When orthorhombic PdPtBe4 [F222] (spin-orbit: if heavy) is calculated with the bands' velocities (r²SCAN, with PBEsol's spin-orbit correction), the plasma frequency ωp (r²SCAN, with any spin-orbit correction) is 4.37 eV.

When cubic Hf3ZrC4 [Pm-3m] (spin-orbit: if heavy) is calculated with the bands' velocities (r²SCAN, with PBEsol's spin-orbit correction), the plasma frequency ωp (r²SCAN, with any spin-orbit correction) is 3.18 eV.

When trigonal Hf3C2O [P-3m1] (spin-orbit: if heavy) is calculated with the bands' velocities (r²SCAN, with PBEsol's spin-orbit correction), the plasma frequency ωp (r²SCAN, with any spin-orbit correction) is 4.89 eV.

We ran the bands' velocities (r²SCAN, with PBEsol's spin-orbit correction) on Li5Pd4Pt [P4/m] and found that its plasma frequency ωp (r²SCAN, with any spin-orbit correction) is 6.56 eV.

We ran the bands' velocities (r²SCAN, with PBEsol's spin-orbit correction) on rhombohedral Pt3TeSe3 [R3m] (spin-orbit: if heavy) and found that its plasma frequency ωp (r²SCAN, with any spin-orbit correction) is 3.35 eV.

When hexagonal Ta4CN3 [P-6m2] (spin-orbit: if heavy) is calculated with the bands' velocities (r²SCAN, with PBEsol's spin-orbit correction), the plasma frequency ωp (r²SCAN, with any spin-orbit correction) is 3.80 eV.

When orthorhombic Os2O3Br4 [Pmmm] (spin-orbit: if heavy) is calculated with the bands' velocities (r²SCAN, with PBEsol's spin-orbit correction), the plasma frequency ωp (r²SCAN, with any spin-orbit correction) is 3.65 eV.

When trigonal Lu3SiSe2 [P-3m1] (spin-orbit: if heavy) is calculated with the bands' velocities (r²SCAN, with PBEsol's spin-orbit correction), the plasma frequency ωp (r²SCAN, with any spin-orbit correction) is 4.38 eV.